First-principles data

PBEsol predicts that ordered In$_{0.4}$Ga$_{0.6}$P [R3m, no. 160] has a directionally averaged hole effective mass (harmonic mean) of 0.208 mₑ.

PBE gives HfSi$_7$C$_8$ [R3m, no. 160] (remark: doubtful) a directionally averaged hole effective mass (harmonic mean) of 1.163 mₑ.

PBEsol+D3 gives CuSbI$_4$ [P2/m, no. 10] (remark: doubtful) a directionally averaged hole effective mass (harmonic mean) of 1.000 mₑ.

LDA gives wurtzite CdS [P6$_3$mc, no. 186] (ε$_{biax}$ = +2.4% in the (11$\bar{2}$0) plane) a directionally averaged hole effective mass (harmonic mean) of 0.285 mₑ, an energy relative to the unstrained structure of 7.348 meV/atom and an average in-plane stress (σ$_{xx}$ + σ$_{yy}$)/2 (tensile > 0) of 2.204 GPa. Experiment gives unstrained CdS (wurtzite, P63mc) a hole mass of 0.8 m_e.

mBJ predicts that CdSnSiGeO7 [P1] (+2.4% uniaxial strain along [010], other dimensions held) (remark: doubtful) has a directionally averaged hole effective mass (harmonic mean) of 2.507 mₑ.

PBEsol gives ordered In$_{0.2}$Ga$_{0.6}$Al$_{0.2}$P [R3m, no. 160] (under biaxial strain of +2.25% in the (0001) plane, other dimensions fixed) a directionally averaged hole effective mass (harmonic mean) of 0.231 mₑ, an energy relative to the unstrained structure of 12.49 meV/atom and an average in-plane stress (σ$_{xx}$ + σ$_{yy}$)/2 (tensile > 0) of 3.992 GPa.

RPBE predicts that an ultrathin sheet of ordered WS$_{0.5}$Se$_{1.5}$ has a directionally averaged hole effective mass (harmonic mean) of 0.440 mₑ.

PBEsol predicts that spinel MgGa$_2$O$_4$ [Fd$\bar{3}$m, no. 227] (ε$_{biax}$ = -3% in the (001) plane) (remark: doubtful) has a directionally averaged hole effective mass (harmonic mean) of 1.387 mₑ.